transition state of the gas-phase protolysis MoO2(acac)2 + CH3CH(CH3)OH → MoO2(CH3CH(CH3)O)(acac) + Hacac, singlet path; Hacac: acetylacetone (enol), acac: acetylacetonate by ωB97X-D3(BJ) → d(Mo–O) of the breaking bond 2.16 Å, Mayer bond order for the Mo-O bond being cleaved 0.47, d(H–O) of the breaking bond 1.19 Å, Mayer bond order for the H-O bond being cleaved 0.50, forming Mo–O bond length 2.01 Å, Mayer bond order (MBO) of the Mo–O bond being formed 0.60
protonolysis channel of the gas-phase MoF$_5$ + CH$_3$CH(CH$_3$)OH reaction leading to Mo(CH$_3$CH(CH$_3$)O)F$_4$ + HF by ωB97X-D3(BJ) → new Mo–O bond length in the first product 1.81 Å, MBO(Mo–O) for the new bond in the first product 1.17, Hirshfeld atomic charge of molybdenum in product 1 1.01 e, H-F bond length in the second product (bond formed by the reaction) 0.93 Å, Mayer bond order (MBO) of the newly formed H–F bond in the second product 0.97